Simulation summary

Calculations on the etch step CHF3(g) → CHF2 (on 1 O) + F (on 1 Ge) (CHF3 breaking its C-F bond) on clean (110) face of GeO$_{2}$ in the tetragonal rutile structure (simulation cell of 1.07 nm²) with r2SCAN+rVV10 (remark: not checked against measurements; a lower path may exist; sensitive to the slab's thickness) yield an activation barrier (from the adsorbed state) of 1.14 eV, a transition-state energy (relative to the separated reactants) of 0.45 eV, a reverse barrier of 2.16 eV and an overall barrier (largest rise from any state to a later one) of 1.14 eV. Calculations on a Br atom (bonded to O of the surface) of reacted Br2 (split into Br (on Hf) and Br (on O)) on bare m-HfO$_{2}$($\bar{1}$11) surface (θ = 0.76 nm⁻²) with PBEsol ΔSCF on r2SCAN+rVV10 geometries (remark: its lab check passed, but had no case like this; other products may be lower; less sure, as electrons probably drifted into a level that the hole pulls down) yield a core-level Br 3d5/2 binding energy (from the vacuum level of the adsorbate-free surface, calibrated to one measured line) of 75.88 eV.